formula, system, method, remark, result
one Cl atom replacing one O atom in amorphous In-Zn oxide (In:Zn atomic ratio 5:1), "averaged across sites, E_F at the CBM, relative to half the Cl₂ and half the O₂ energies", DD-PBE0, a learned potential made the glass; not checked against measurements; some sites trap no further electrons, formation energy (charge +1) 0.99 eV
"SiHCl₂ adsorbed on (100)-oriented, Co/Si-terminated CoSi after prior adsorption of 3.4 CO per nm²", A = 1.17 nm², optB88-vdW//rev-vdW-DF2, the same calculation in rev-vdW-DF2 missed its lab check on clean surfaces, "formation energy (against HCl(g), SiH4(g) and H2(g)) -2.96 eV; change in adsorption energy from the clean surface (positive if weaker) 0.03 eV"
atomic O on F-precovered Ir(211) (12.8 F/nm²), A = 1.09 nm², rev-vdW-DF2, "this method missed its lab check on clean surfaces; the layer rearranges into a higher form than its reference, and a lower one may exist", formation energy (against H2O(g) and H2(g)) 1.06 eV; change in adsorption energy from the clean surface (positive if weaker) 1.26 eV
interstitial H near the interface of Si3N4 on the polar faces of Al0.25Ga0.75N, "2.0 Å into the Al0.25Ga0.75N from interface 2, the N face, (000-1), of Al0.25Ga0.75N against Si3N4, bonded to 1 N at charge +1, bonded to 3 Al at charge -1, Fermi level at the VBM of Al0.25Ga0.75N, against H2 molecules", hybrid DFT (HSE06), one site in one model; not checked against measurements, formation energy (charge +1) -1.85 eV; formation energy (charge 0) 2.65 eV; formation energy (charge -1) 4.49 eV
one F atom replacing one O atom in amorphous Ga-Zn oxide (Ga:Zn atomic ratio 1:1), "averaged across sites, E_F at the CBM, relative to half the F₂ and half the O₂ energies", DFT (r2SCAN), "a learned potential made the glass; not checked against measurements; some of its traps are shallow in r2SCAN, and may ionise in a larger cell", formation energy (charge -1) 0.57 eV
H interstitial near the interfaces of a Hf₀.₅Zr₀.₅O₂/SiO₂/Si(001) gate stack, "0.6 Å into the amorphous SiO2 from interface 2, the first interface of SiO2 with Hf0.5Zr0.5O2, bonded to 1 O at charge +1, bonded to 1 Hf at charge -1, Fermi level at the VBM of Si, against H2 molecules", hybrid DFT (HSE06), "one site in one model; the H stays a proton, with its electrons on the stack's own atoms; not checked against measurements", formation energy (charge 0) 1.05 eV
O(ads) on Mo(321) with an existing CO coverage of 9.0 nm⁻², A = 1.11 nm², optB88-vdW//rev-vdW-DF2, "the same calculation in rev-vdW-DF2 missed its lab check on clean surfaces; the layer rearranges into a higher form than its reference, and a lower one may exist; the layer has a lower arrangement that the search missed; the search may have missed a lower arrangement of the layer", formation energy (against H2O(g) and H2(g)) -1.25 eV
interstitial H near the Ge(001)/HfO₂ interface, "0.2 Å into the amorphous HfO2 from interface 1, the upper (001) face of Ge against HfO2, bonded to 1 O at charge +1, bonded to 1 O at charge -1, Fermi level at the VBM of Ge, against H2 molecules", hybrid DFT (HSE06), one site in one model; includes a wider rearrangement of the stack; its depth differs with its charge; not checked against measurements, formation energy (charge +1) -1.12 eV
an O vacancy near the interface of orthorhombic Hf0.5Zr0.5O2(100) on amorphous Al2O3, "1.3 Å into the amorphous Al2O3 from interface 1, at a site bonded to 3 Al, Fermi level at the VBM of orthorhombic Hf0.5Zr0.5O2, against O2 molecules", DFT (r2SCAN), one site in one model; not checked against measurements, formation energy (charge +1) 4.11 eV; formation energy (charge 0) 6.76 eV
"I-covered (6.0 atoms/nm²), Ni/Si-terminated NiSi(111) surface with one H adatom added", A = 1.16 nm², rev-vdW-DF2, this method missed its lab check on clean surfaces, formation energy (against H2(g)) -0.22 eV; change in adsorption energy from the clean surface (positive if weaker) 0.38 eV
O(ads) on Ru(0001) with an existing PF₃ coverage of 2.9 nm⁻², A = 1.02 nm², rev-vdW-DF2, this method missed its lab check on clean surfaces, formation energy (against H2O(g) and H2(g)) -0.58 eV; change in adsorption energy from the clean surface (positive if weaker) 0.05 eV
interstitial O near the Al₂O₃/GaN(0001) interface, "3.2 Å into the GaN from interface 1, the Ga face, (0001), of GaN against Al2O3, bonded to 4 Ga at charge +2, bonded to 2 Ga + 1 N at charge 0, Fermi level at the VBM of GaN, against O2 molecules", HISS, one site in one model; not checked against measurements, formation energy (charge 0) 1.32 eV
Ni(tmeda)(C2H4)Cl adsorbed on Al-terminated Ni2Al3(10-11), tmeda: tetramethylethylenediamine, rev-vdW-DF2, "this method missed its lab check; some starts fell apart, so it may be short-lived", "formation energy (against Ni(s), CH4(g), NH3(g), HCl(g) and H2(g)) 4.45 eV"
N vacancy in the interfacial region of pseudomorphic Al₀.₅Ga₀.₅N on GaN(0001), "1.6 Å into the GaN from interface 1, the Ga face, (0001), of GaN against Al0.5Ga0.5N, at a site bonded to 4 Ga, Fermi level at the VBM of GaN, against N2 molecules", HISS, one site in one model; not checked against measurements, formation energy (charge +3) -0.68 eV; formation energy (charge +2) 0.22 eV; formation energy (charge +1) 1.08 eV; formation energy (charge 0) 4.71 eV; formation energy (charge -1) 8.39 eV
"F_i defect in amorphous Ga-Zn oxide, cation ratio Ga:Zn = 2:1", "site where it relaxes to a fluoride ion in the -1 charge state, F coordinated to Ga (1.89 Å) and Zn (2.16 Å), Fermi level at the CBM, relative to ½F₂", HISS, a learned potential made the glass; not checked against measurements; one site in one model, formation energy (charge -1) -3.84 eV
CH2C(O)CHC(O)O adsorbed on Pt(111), -, rev-vdW-DF2, this method missed its lab check, "formation energy (against CH4(g), H2O(g) and H2(g)) 5.65 eV"
an O vacancy near the interface of HfO2/SiO2 on Si(001), "3.6 Å into the amorphous HfO2 from interface 3, the second interface of SiO2 with HfO2, at a site bonded to 3 Hf, Fermi level at the VBM of Si, against O2 molecules", HISS, one site in one model; not checked against measurements, formation energy (charge +1) 6.00 eV; formation energy (charge 0) 6.69 eV
AlH(CH3) adsorbed on Al-terminated θ-CuAl2(001) precovered with 3.8 (Cp) per nm², A = 1.83 nm², r2SCAN+rVV10//rev-vdW-DF2, the same calculation in rev-vdW-DF2 missed its lab check on clean surfaces; the surface itself rearranges; an adsorbed state may be short-lived; the search may have missed a lower arrangement of the layer, formation energy (against Al(s) and CH4(g)) 1.01 eV
interstitial O in a-InGaZnO₄ at a reduced density of 4.75 g/cm³, "at a site where it rests at charge 0 as a peroxide ion, with O bonded to Ga at 1.90 Å, In at 2.28 Å, and O bonded to Zn at 2.15 Å, In at 2.25 Å, In at 2.26 Å, Fermi level at the conduction band minimum, against ½O2", hybrid DFT (HSE06), "a learned potential made the glass; not checked against measurements, and a related check on crystals missed; a single hole may be bound too weakly; one site in one model; includes a lasting rearrangement of the glass; a lower form of another sort isn't counted", formation energy (charge -1) 0.10 eV
near-interface As vacancy at Al₂O₃ on As-terminated In₀.₅Ga₀.₅As(001), "9.7 Å into the In0.5Ga0.5As from interface 1, the upper As-terminated (001) face of In0.5Ga0.5As against Al2O3, at a site bonded to 2 Ga + 2 In, Fermi level at the VBM of In0.5Ga0.5As, against grey As", hybrid DFT (HSE06), one site in one model; the defect moves or rebonds away from this site; not converged with the cell's size; not checked against measurements, formation energy (charge -3) 5.53 eV
near-interface N vacancy in HfO₂/GaN(0001), "0.9 Å into the GaN from interface 2, the N face, (000-1), of GaN against HfO2, at a site bonded to 3 Ga + 1 Hf, Fermi level at the VBM of GaN, against N2 molecules", hybrid DFT (HSE06), one site in one model; the defect moves or rebonds away from this site; includes a wider rearrangement of the stack; not checked against measurements, formation energy (charge +3) -5.37 eV; formation energy (charge +2) -2.29 eV
SiHI2 adsorbed on Si-terminated Mo3Si(110) precovered with 7.4 Br per nm², 1.35 nm² cell, rev-vdW-DF2, "this method missed its lab check on clean surfaces; the layer rearranges into a higher form than its reference, and a lower one may exist; an adsorbed state may be short-lived", "formation energy (against HI(g), SiH4(g) and H2(g)) -0.95 eV; change in adsorption energy from the clean surface (positive if weaker) 2.38 eV"
O interstitial in amorphous In-Ga-Zn-O (In:Ga:Zn = 5:1:6), "at a site where it rests at charge 0 as a peroxide ion, with O bonded to In at 2.17 Å, Zn at 2.21 Å, In at 2.55 Å, and O bonded to In at 2.13 Å, In at 2.38 Å, In at 2.41 Å, Fermi level at the conduction band minimum, against ½O2", DD-PBE0, "a learned potential made the glass; not checked against measurements, and a related check on crystals missed; one site in one model", formation energy (charge -2) -1.64 eV
interstitial H near the interface of HfO2/SiO2 on Si0.5Ge0.5(001) strained to Si, "0.6 Å into the amorphous SiO2 from interface 1, the upper (001) face of Si0.5Ge0.5 against SiO2, bonded to 1 Ge + 1 Si at charge +1, bonded to 1 Si at charge -1, Fermi level at the VBM of Si0.5Ge0.5, against H2 molecules", hybrid DFT (HSE06), one site in one model; its rebonding leaves an atom further out short of a bond; not checked against measurements, formation energy (charge 0) 1.19 eV; formation energy (charge -1) 1.56 eV